VMo6 (R-3m) by r²SCAN -> elastic constant (C11) 411 GPa, elastic constant (C12) 178 GPa, elastic constant (C13) 198 GPa, elastic constant (C33) 391 GPa, elastic constant (C44) 139 GPa, elastic constant (C14) -30.6 GPa
Y4In5Ga2 (P2/m) by r²SCAN -> mean Bader basin volume (Y) 17.4 Å³, mean Bader basin volume (In) 30.9 Å³, mean Bader basin volume (Ga) 24.4 Å³
Na4O5Se (P-1) by r²SCAN -> energy of formation -1.49 eV/atom
Pd5RhTi2 (Pbam) by r²SCAN -> electrons per atom (filled shells, Ti 3d) 2.7, band centre from the Fermi level (filled shells, Ti 3d) -2.53 eV, electrons per atom (filled shells, Rh 4d) 8.3, band centre from the Fermi level (filled shells, Rh 4d) -2.55 eV, electrons per atom (filled shells, Pd 4d) 9.2, band centre from the Fermi level (filled shells, Pd 4d) -3.24 eV
P3Re (Pnma) by r²SCAN -> bulk modulus 182 GPa
BiRh4Sn3 (Pm) by r²SCAN -> states at the Fermi level per eV per atom of its element (Rh 4d) 0.42, states at the Fermi level per eV per atom of its element (Sn 5s) 0.048, states at the Fermi level per eV per atom of its element (Sn 5p) 0.34, states at the Fermi level per eV per atom of its element (Bi 6s) 0.047, states at the Fermi level per eV per atom of its element (Bi 6p) 0.39
Ge4LaSr (I-4m2) by r²SCAN -> mean Bader charge (Sr) 1.38 e, mean Bader charge (La) 1.49 e, mean Bader charge (Ge) -0.72 e
Mn7O14Si3 (P2_1) by r2SCAN+U -> nearest neighbours (Si–O) 1.60 Å, nearest neighbours (Mn–O) 1.84 Å
Al9Ba2Ni3 (C2/c) by r²SCAN -> calculated band gap 0.00 eV
Mg2CoRuP2 (Ibam) by r²SCAN -> elastic constant (C44) 59.8 GPa, elastic constant (C55) 71.7 GPa, elastic constant (C66) 59.6 GPa
CuInZr (Cmcm) by r²SCAN -> energy of formation -0.31 eV/atom
FeGeNb4 (P4/mcc) by r²SCAN -> net moment 0.00 μB/atom
HfMn4V (R3m) by r²SCAN -> reflectance (450 nm) 55 %, reflectance (550 nm) 57 %, reflectance (633 nm) 57 %, reflectance (650 nm) 57 %
Ac3Fe2LiO9 (P-3m1) by r2SCAN+U -> net moment 0.53 μB/atom
C19H14NP (P-1) by r2SCAN+rVV10 -> shear modulus 4.1 GPa, Young's modulus 11.0 GPa, Poisson ratio 0.33, density 1.34 g/cm³, hydrostatic bulk modulus 10.7 GPa, universal anisotropy index 2.1
As2Sn2Ti5 (Cmce) by r²SCAN -> states at the Fermi level 0.41 per eV per atom
AgLa2S5Sb (Cmc2_1) by HSE -> calculated band gap 0.86 eV
FeGa3Ge2La3 (P-62m) by r²SCAN -> electrons per atom (filled shells, La 5d) 2.2, band centre from the Fermi level (filled shells, La 5d) -2.34 eV, electrons per atom (filled shells, La 4f) 0.2, band centre from the Fermi level (filled shells, La 4f) -1.52 eV, electrons per atom (filled shells, Fe 3d) 6.7, band centre from the Fermi level (filled shells, Fe 3d) -2.20 eV
Br4Cl3SeTi3 (P3) by r2SCAN+U+rVV10 -> mean Bader charge (Ti) 1.79 e, mean Bader charge (Se) -0.95 e, mean Bader charge (Br) -0.61 e, mean Bader charge (Cl) -0.67 e
C10H8Cl3N3OS (P-1) by r2SCAN+rVV10 -> shear modulus 6.0 GPa, Young's modulus 15.7 GPa, Poisson ratio 0.30, density 1.82 g/cm³, hydrostatic bulk modulus 12.3 GPa, universal anisotropy index 6.4
CoIr2La6Pt (R3) by r²SCAN -> mean interband ε2 from 800 to 2500 nm 33
Ge3Rh6SiY (P-6m2) by r²SCAN -> permittivity at 633 nm (ε1) 1.2, permittivity at 633 nm (ε2) 22
La5Sn11 (Immm) by r²SCAN -> states at the Fermi level 0.47 per eV per atom
AuPdZn6 (C2/m) by r²SCAN -> energy of formation -0.22 eV/atom
Ba3Al2SnSi (Imm2) by r²SCAN -> energy of formation -0.54 eV/atom
CsEu(SeO4)2 (R-3) by HSE -> calculated least direct gap 3.36 eV
VMoNi4 (C2/m) by r²SCAN -> states at the Fermi level 0.70 per eV per atom
Na-ordered γ-Co2NaO4 by r2SCAN+U -> electron mass (along a) 1.7 m_e, electron mass (along c) 1.8 m_e, electron mass (along b) 14 m_e
Na3NpGe2Te6 (C2/m) by r2SCAN+rVV10 -> mean Bader charge (Na) 0.84 e, mean Bader charge (Np) 1.68 e, mean Bader charge (Ge) 0.54 e, mean Bader charge (Te) -0.88 e
KNaRuBr6 (P312) by r2SCAN+rVV10 -> electron density of states mass 7.9 m_e, effective density of conduction states at 300 K 5.5e+20 per cm³, distance to the next conduction band of its spin 0.00 eV, hole mass 5.1 m_e, hole density of states mass 3.8 m_e, effective density of valence states at 300 K 1.9e+20 per cm³
Ag2HgSiTe4 (I-42m) by r2SCAN+rVV10 -> gap slope with pressure 47.0 meV/GPa, calculated gap slope with log volume -2.25 eV, calculated least direct gap slope with log volume -2.25 eV, hydrostatic bulk modulus 47.9 GPa
CuNiRhO4 (Imma) by r2SCAN+U -> quadrupole coupling size (Ni) 3.30 MHz, highest NQR line (Ni) 1.68 MHz, field gradient Vzz (Rh) 5.17 ×10²¹ V/m², field gradient's asymmetry (Rh) 0.78